Within rVV10, SbNbSe4 (P2/m, no. 10) is found to have a DOS near EF (about ±0.2 eV) of 0.217 states/eV per atom. the AgCuF4 (001) surface (P21/c, no. 14) (8.0 Å film) was studied in PBE, where its DOS near EF (about ±0.2 eV) equals 0.441 states/eV per atom. the Mo (111) surface (Im-3m, no. 229) (6.3 Å film) was studied in PBE, where its DOS near EF (about ±0.2 eV) equals 1.066 states/eV per atom. Within LDA, the CoCuAl2 (110) surface (P4/mmm, no. 123) (4.0 Å film) is found to have a DOS near EF (about ±0.2 eV) of 0.818 states/eV per atom, a spin polarisation of the electronic states near the Fermi level of -13.52 % and a largest atomic spin magnetic moment of 0.302 μB. The (010) surface of ZrHfSi2 (P21/m) (3.8 Å film) was studied in PBEsol, where its DOS near EF (about ±0.2 eV) equals 0.629 states/eV per atom. the RuPt4 (001) surface (Immm, no. 71) (13.8 Å film) was studied in PBE, where its DOS near EF (about ±0.2 eV) equals 1.114 states/eV per atom. Within PBEsol, the φ-AgIn2 (101) surface (4.5 Å film) (remark: doubtful) is found to have a DOS near EF (about ±0.2 eV) of 0.566 states/eV per atom. The (11-20) surface of CoCuSi4 (R-3m) (7.7 Å film) was studied in PBEsol, where its DOS near EF (about ±0.2 eV) equals 0.321 states/eV per atom. NbVC (P3m1, no. 156) was studied in WC, where its DOS near EF (about ±0.2 eV) equals 0.586 states/eV per atom and its mean Fermi velocity ⟨vF⟩ equals 2.413 10⁵ m/s. Within PBE, the GeTe (10-10) surface (P63/mmc, no. 194) (11.0 Å film) (remark: doubtful) is found to have a DOS near EF (about ±0.2 eV) of 0.262 states/eV per atom. Within RPBE, TaSi3C4 (P3m1, no. 156) is found to have a DOS near EF (about ±0.2 eV) of 0.294 states/eV per atom. Within r2SCAN, Ta3WN4 (Imm2, no. 44) is found to have a DOS near EF (about ±0.2 eV) of 0.276 states/eV per atom. A (110) thin film of LiAl (about 11 Å thick) was studied in r2SCAN, where its DOS near EF (about ±0.2 eV) equals 0.228 states/eV per atom. A sheet of NbSSe (P-3m1) (4 layers) was studied in LDA, where its DOS near EF (about ±0.2 eV) equals 0.871 states/eV per atom. Within PBEsol, the VWCN (11-20) surface (R3m, no. 160) (9.0 Å film) is found to have a DOS near EF (about ±0.2 eV) of 0.569 states/eV per atom. the Ni3Ga2Sb2 (110) surface (C2/m, no. 12) (3.6 Å film) was studied in PBE, where its DOS near EF (about ±0.2 eV) equals 0.581 states/eV per atom. the fcc Ni (111) surface (4.1 Å film) was studied in PBE, where its DOS near EF (about ±0.2 eV) equals 1.931 states/eV per atom, its spin polarisation of the electronic states near the Fermi level equals -81.24 % and its largest atomic spin magnetic moment equals 0.716 μB. Within PBE+D3(BJ), a free-standing 2D crystal of ordered Zr0.5Ti0.5Se2 (P2/m, no. 10) (1 layer) (remark: doubtful) is found to have a DOS near EF (about ±0.2 eV) of 0.168 states/eV per atom. The (001) surface of rock-salt LaTe (Fm-3m) (9.7 Å film) was studied in PBE, where its DOS near EF (about ±0.2 eV) equals 0.620 states/eV per atom. The (001) surface of NaIn (Fd-3m) (3.7 Å film) was studied in LDA, where its DOS near EF (about ±0.2 eV) equals 0.484 states/eV per atom. D0a NbNi3 was studied in LDA, where its DOS near EF (about ±0.2 eV) equals 0.648 states/eV per atom. the fcc Pt (111) surface (6.8 Å film) was studied in PBEsol, where its DOS near EF (about ±0.2 eV) equals 2.172 states/eV per atom. the Na3As-type Rb3As (0001) surface (P63/mmc, no. 194) (10.9 Å film) was studied in LDA (remark: doubtful), where its DOS near EF (about ±0.2 eV) equals 0.206 states/eV per atom. The (110) surface of Cd2SSe (P4/mmm) (8.3 Å film) was studied in PBE+D3, where its DOS near EF (about ±0.2 eV) equals 0.109 states/eV per atom. A (001) film of ZrSi2 (about 9 Å thick, with Hf for the outermost Zr) was studied in PBE, where its DOS near EF (about ±0.2 eV) equals 0.377 states/eV per atom. The (11-20) surface of TaP (P-6m2) (8.3 Å film) was studied in PBE (remark: doubtful), where its DOS near EF (about ±0.2 eV) equals 0.524 states/eV per atom. the CaMg (11-20) surface (R-3m, no. 166) (14.8 Å film) was studied in AM05 (remark: doubtful), where its DOS near EF (about ±0.2 eV) equals 1.004 states/eV per atom. Within PBE+D3(BJ), a free-standing 2D crystal of PtAsBr (P3m1, no. 156) (4 layers) (remark: doubtful) is found to have a DOS near EF (about ±0.2 eV) of 0.177 states/eV per atom. ordered Ge0.5SiSn0.5C (Imm2, no. 44) was studied in rev-vdW-DF2, where its DOS near EF (about ±0.2 eV) equals 0.241 states/eV per atom. the ordered WGe0.5Si1.5 (010) surface (Amm2, no. 38) (9.1 Å film) was studied in PBE (remark: doubtful), where its DOS near EF (about ±0.2 eV) equals 0.473 states/eV per atom. Within LDA, the (001) surface of CoFe (Imma) (4.0 Å film) is found to have a DOS near EF (about ±0.2 eV) of 0.820 states/eV per atom, a spin polarisation of the electronic states near the Fermi level of -52.68 % and a largest atomic spin magnetic moment of 2.834 μB. The (11-20) surface of SrMn2P2 (P-3m1) (5.7 Å film) was studied in r2SCAN, where its DOS near EF (about ±0.2 eV) equals 0.492 states/eV per atom, its spin polarisation of the electronic states near the Fermi level equals 38.45 % and its largest atomic spin magnetic moment equals 3.118 μB.